First-principles data

Calculations on CSi₃ [P3̄m1] with PET-OMAD-S (machine-learned potential) (remark: without LO-TO splitting) yield a highest Γ-point phonon frequency of 731 cm^-1.